{"compound": "ordered Sn0.75Ge0.25O2", "space_group": "Cm, no. 8", "system": "neutral native O interstitial, 36-site supercell, all Δμ = 0 relative to the elemental phases", "method": "DFT-r2SCAN", "energy of formation [eV]": 1.55}
{"compound": "Cd5ZnSeTe5", "space_group": "Cm, no. 8", "system": "neutral interstitial Cu, 36-site supercell, all Δμ = 0 relative to the elemental phases", "method": "r2SCAN+D3(BJ)", "energy of formation [eV]": 1.89}
{"compound": "Y2Pd3CuGa4", "space_group": "P-4m2", "system": "neutral Y vacancy, 30-atom cell, from the pure elements", "method": "PET-MAD-S 1.6 (machine-learned potential)", "remark": "doubtful: it relaxed to a cell whose proportions differ from the given one's by over 8%", "energy of formation [eV]": 4.04}
{"compound": "ordered Sn0.0625Ge0.6875Si0.25", "space_group": "P1, no. 1", "system": "neutral Si vacancy (site 2 of 4), 32-site supercell, all Δμ = 0 relative to the elemental phases", "method": "DFT-r2SCAN", "energy of formation [eV]": 2.95}
{"compound": "Hf2Ta3VC6", "space_group": "P3m1, no. 156", "system": "neutral C vacancy (site 2 of 6), 48-site supercell, all Δμ = 0 relative to the elemental phases", "method": "DFT (LDA)", "remark": "doubtful: it includes the strain energy of another functional's geometry", "energy of formation [eV]": 1.23}
{"compound": "Sc5Au4In", "space_group": "P4/mmm, no. 123", "system": "neutral antisite Sc on the Au sublattice (site 1 of 2), 40-site supercell, all Δμ = 0 relative to the elemental phases", "method": "vdW-DF3-opt1", "remark": "doubtful: it includes the strain energy of another functional's geometry", "energy of formation [eV]": 1.89}
{"compound": "YLuSc2O6", "space_group": "R3, no. 146", "system": "neutral native Y interstitial, 40-site supercell, all Δμ = 0 relative to the elemental phases", "method": "DFT-PBEsol", "energy of formation [eV]": 4.47}
{"compound": "CrCo2Zn2", "space_group": "I4/mmm, no. 139", "system": "neutral Zn vacancy, 25-site supercell, all Δμ = 0 relative to the elemental phases", "method": "DFT-HSE06", "remark": "doubtful: it includes the strain energy of another functional's geometry", "energy of formation [eV]": 1.49}
{"compound": "WMo3S6Se2", "space_group": "Imm2, no. 44", "system": "neutral interstitial H, 24-site supercell, all Δμ = 0 relative to the elemental phases", "method": "SevenNet-l3i5+D3(BJ) (machine-learned potential)", "energy of formation [eV]": 1.79}
{"compound": "SrIn5", "space_group": "F-43m, no. 216", "system": "neutral Sr vacancy, In-rich environment, 24 atoms per supercell", "method": "DFT-PBEsol", "energy of formation [eV]": 1.09}
{"compound": "BaCu2GeS4", "space_group": "P3121, no. 152", "system": "neutral interstitial H, 24-site supercell, all Δμ = 0 relative to the elemental phases", "method": "DFT (LDA)", "remark": "doubtful: it includes the strain energy of another functional's geometry", "energy of formation [eV]": 0.89}
{"compound": "Y3PtPd2In3", "space_group": "P31m, no. 157", "system": "neutral interstitial H, 27-site supercell, all Δμ = 0 relative to the elemental phases", "method": "DFT-PBEsol", "energy of formation [eV]": -0.56}
{"compound": "Mg3TiRh4", "space_group": "P4/mmm, no. 123", "system": "neutral Rh vacancy, 32-site supercell, all Δμ = 0 relative to the elemental phases", "method": "DFT-HSE06", "remark": "doubtful: it includes the strain energy of another functional's geometry", "energy of formation [eV]": 2.24}
{"compound": "Ta7WC4", "space_group": "Pm, no. 6", "system": "neutral Ta vacancy (site 3 of 7), 24-site supercell, all Δμ = 0 relative to the elemental phases", "method": "DFT-r2SCAN", "energy of formation [eV]": 5.23}
{"compound": "TiPt4Pd3Si8", "space_group": "Pm, no. 6", "system": "neutral antisite Si on the Pt sublattice (site 4 of 4), 32-site supercell, all Δμ = 0 relative to the elemental phases", "method": "DFT-r2SCAN", "energy of formation [eV]": 3.09}
{"compound": "NbCo", "space_group": "P63/mmc", "system": "neutral Nb vacancy (6-fold site), 36-atom cell, Nb-rich", "method": "PET-OMAD-S (machine-learned potential)", "energy of formation [eV]": 2.21}